DFT results

Calculations on Ga on As's site next to Ga on As's site in zinc-blende GaAs in F-43m (charge 0, spin 1, about Cs symmetry, nucleus: Ga with 4 Ga at 2.40 to 2.57 Å, part of the defect and with the most spin, mean of 2 alike) with PBEsol on HSE06 geometries (remark: the ground state is unsure; not a gapped ground state in this method; the isotropic part lacks core polarization) yield an isotropic ⁶⁹Ga hyperfine coupling a of -10.9 MHz and an axial ⁶⁹Ga hyperfine coupling b (A∥ = a + 2b) of 31.0 MHz.

Calculations on a shorted capacitor of wurtzite Al0.86Sc0.14N (0001) between Rh(111) electrodes (8 cation planes thick, ordered alloy with zigzag chains of the rarer cation, fcc Rh strained to fit the film, abrupt single-domain model) with HSE06 band edges on the r2SCAN+rVV10 line-up (remark: this method missed its lab check) yield an electron barrier (interface that the polarization points away from) of 2.57 eV, an electron barrier (interface that the polarization points toward) of 2.66 eV, a hole barrier (interface that the polarization points away from) of 2.25 eV and a hole barrier (interface that the polarization points toward) of 2.16 eV.

With r2SCAN+rVV10, we obtain for the F_{i} defect in Al2AsSb in P-4m2 (an ordered alloy) (remark: the spin is unsure; a lower state may be missing) a unpaired electrons (charge +1) of 0.0, a unpaired electrons (charge 0) of 1, a unpaired electrons (charge -1) of 0.0 and a local moment on the F atom (charge 0, in its PAW sphere) of 0.00 μB.

Calculations on the ligand transfer O* + CCl4 → O-CCl3* + Cl*, which hands Cl to a top Ni atom (originally bonded to 5 O) on NiO (100) surface, no adsorbates (1.38 nm² cell) with rev-vdW-DF2//r2SCAN+rVV10 (remark: not checked against measurements) yield an adsorption energy before reaction (negative if bound) of -0.69 eV and a reaction energy (from the separated reactants to the product, at the best site found) of -1.75 eV.